Formula  Symmetry  Case  Functional  Remark  A_iso(⁶⁹Ga) [MHz]  Anisotropic part (A∥ − a_iso)/2 of the ⁶⁹Ga hyperfine interaction [MHz]
beta-gallium(III) oxide  -  substitutional vanadium on the Ga site, charge 0, spin 1, on the Ga site with 6 O at a mean 2.00 Å, about Cs symmetry, nucleus: Ga with 4 O at 1.83 to 1.86 Å, 3.33 Å from the atom with the most spin, mean of 2 alike  r2SCAN on HSE06 geometries  the isotropic part lacks core polarization; in a test radical the isotropic part was over 25% off the all-electron value  26.2  1.02
wurtzite GaN  P63mc  As on N's site next to Sc on Ga's site, charge +2, spin 1, about Cs symmetry, nucleus: Ga with 3 N at 1.89 to 1.91 Å and 1 As at 2.39 Å, 2.39 Å from the atom with the most spin  PBEsol on HSE06 geometries  the isotropic part lacks core polarization  -30.2  10.4
gallium phosphide  -  Cd-Cd pair (Cd_Ga–Cd_Ga), charge -1, spin 1/2, about C2v symmetry, nucleus: Ga with 4 P at 2.33 to 2.37 Å, 4.48 Å from the atom with the most spin, mean of 4 alike  DD-PBE0 on HSE06 geometries  the isotropic part lacks core polarization  -17.6  -0.52
monoclinic IGZO  P2/m  substitutional Os on the Ga site (Os_Ga), Ga and Zn ordered in rows, charge 0, spin 3/2, about Cs symmetry, nucleus: Ga with 5 O at 1.92 to 2.00 Å, 3.19 Å from the atom with the most spin  r2SCAN on HSE06 geometries  the isotropic part lacks core polarization; in a test radical the isotropic part was over 25% off the all-electron value  -24.4  0.34
gallium arsenide  -  As-B pair (As_Ga–B_Ga), charge +1, spin 1/2, about Cs symmetry, nucleus: Ga with 4 As at 2.45 to 2.49 Å, 5.72 Å from the atom with the most spin  PBEsol on HSE06 geometries  the isotropic part lacks core polarization  119  4.89
bixbyite In2O3  Ia-3  Ga on In's site next to interstitial F, charge 0, spin 1/2, on the In site with 6 O at a mean 2.18 Å, about C1 symmetry, nucleus: Ga with 6 O at 1.93 to 2.12 Å, part of the defect, 1.95 Å from the atom with the most spin  PBEsol on HSE06 geometries  the isotropic part lacks core polarization  -84.1  -0.66
rutile tin dioxide  -  Ga-N pair (Ga_Sn–N_O), charge -1, spin 1/2, about C2v symmetry, nucleus: Ga with 5 O at 1.98 to 2.04 Å and 1 N at 2.03 Å, part of the defect, 2.03 Å from the atom with the most spin  DD-PBE0 on HSE06 geometries  the isotropic part lacks core polarization  -96.7  -1.27